DFT results

(101)-oriented alpha-cristobalite SiO2 with 4.9 Q3 Si-OH surface sites per nm², band of the bend of OH bonded to Hf and Si (one mode per cell) at the reacting site before the step O-Hf(NEtMe)(OH)2* + H2O → O-Hf(OH)3* + HNEtMe (earlier: Hf(NEtMe)4 binds at O-H and loses NEtMe as HNEtMe, then H2O replaces the grafted group's NEtMe with OH, releasing HNEtMe (twice)), A_cell = 1.6 nm² by PBEsol (remark: not checked against measurements; rough, from few k-points) → absolute IR intensity A per cell (E ∥ surface, both directions summed) 300 km/mol